DFT results

Q: What does r²SCAN give for Co5Pd10B [I4]?
A: The shear modulus is 55 GPa and the Young's modulus is 150 GPa.

Q: What does r²SCAN give for CoNiGe [P6_3/mmc]?
A: The shear modulus is 57 GPa and the Young's modulus is 154 GPa.

Q: What does r2SCAN+rVV10 give for filled skutterudite BaIr4As12?
A: The shear modulus is 63 GPa and the Young's modulus is 163 GPa.

Q: What does r²SCAN give for Ca6Cd2As2S5 [Cmmm]?
A: The shear modulus is 31 GPa and the Young's modulus is 77 GPa.

Task: estimate the r²SCAN result for CsOCN [Ima2].
Answer: shear modulus 8 GPa and Young's modulus 21 GPa

Task: estimate the r²SCAN result for TbHSe [P-6m2].
Answer: shear modulus 68 GPa and Young's modulus 163 GPa

Q: What does r²SCAN give for Y2ZrRu2Ag2 [I4/mmm]?
A: The shear modulus is 49 GPa and the Young's modulus is 128 GPa.

Task: estimate the r²SCAN result for K3Gd3O5NH [Cmc21].
Answer: shear modulus 45 GPa and Young's modulus 113 GPa

Task: estimate the r2SCAN+rVV10 result for BaAgZnAlTe4 [I-4].
Answer: shear modulus 8 GPa and Young's modulus 21 GPa

Q: What does r2SCAN+rVV10 give for RbTa2SbO8 [P2/c]?
A: The shear modulus is 38 GPa and the Young's modulus is 99 GPa.

Task: estimate the GGA-PBEsol result for PtCuAl2 [Fm-3m].
Answer: shear modulus 38 GPa and Young's modulus 106 GPa

Q: What does r2SCAN+rVV10 give for chalcopyrite copper aluminum selenide [I-42d]?
A: The shear modulus is 31 GPa and the Young's modulus is 82 GPa.

Q: What does r²SCAN give for Zn2GaO2N [Cmc2_1]?
A: The shear modulus is 63 GPa and the Young's modulus is 167 GPa.

Task: estimate the GGA-PBEsol result for C54 titanium digermanide [Fddd].
Answer: shear modulus 94 GPa and Young's modulus 225 GPa

Task: estimate the r²SCAN result for Li8Th3HfTe12 [C2].
Answer: shear modulus 15 GPa and Young's modulus 38 GPa

Task: estimate the r2SCAN+rVV10 result for Sr3CaBi12 [P4/mmm].
Answer: shear modulus 12 GPa and Young's modulus 34 GPa

Task: estimate the r²SCAN result for barium aluminum niobate (Ba2AlNbO6) [R-3m].
Answer: shear modulus 71 GPa and Young's modulus 181 GPa

Q: What does r²SCAN give for MgBe2Cl6 [Fdd2]?
A: The shear modulus is 6 GPa and the Young's modulus is 16 GPa.

Task: estimate the r²SCAN result for NaY2Al7C7 [P-6m2].
Answer: shear modulus 93 GPa and Young's modulus 225 GPa

Q: What does r²SCAN give for CoNi2Se [P4/nmm]?
A: The shear modulus is 31 GPa and the Young's modulus is 78 GPa.

Task: estimate the r²SCAN result for Ti2W3N5 [C2/m].
Answer: shear modulus 179 GPa and Young's modulus 452 GPa

Task: estimate the r²SCAN result for Ca4AlSi3 [Imm2].
Answer: shear modulus 39 GPa and Young's modulus 94 GPa

Q: What does r²SCAN give for ThCr2Si2-type PrCo2P2?
A: The shear modulus is 66 GPa and the Young's modulus is 166 GPa.

Q: What does LDA give for Ta4SeS [P4/nmm]?
A: The shear modulus is 60 GPa and the Young's modulus is 152 GPa.

Q: What does r²SCAN give for BaW24Al4B24As2 [P-42m]?
A: The shear modulus is 119 GPa and the Young's modulus is 298 GPa.

Task: estimate the r²SCAN result for NaLiCaMo6Se8 [P1].
Answer: shear modulus 26 GPa and Young's modulus 63 GPa

Q: What does r2SCAN+rVV10 give for CdBeTe2 [Pna2_1]?
A: The shear modulus is 24 GPa and the Young's modulus is 62 GPa.

Task: estimate the r²SCAN result for Ru2Ta3O10 [P4_2/mnm].
Answer: shear modulus 103 GPa and Young's modulus 273 GPa

Task: estimate the r²SCAN result for Ti3Pt2C2 [R-3m].
Answer: shear modulus 93 GPa and Young's modulus 246 GPa

Task: estimate the GGA-PBEsol result for BeAl2C2 [I-42d].
Answer: shear modulus 146 GPa and Young's modulus 343 GPa

Task: estimate the r2SCAN+rVV10 result for SrTi4Zn [P-3m1].
Answer: shear modulus 24 GPa and Young's modulus 60 GPa

Q: What does r²SCAN give for BaRh5P3 [P4/nmm]?
A: The shear modulus is 34 GPa and the Young's modulus is 88 GPa.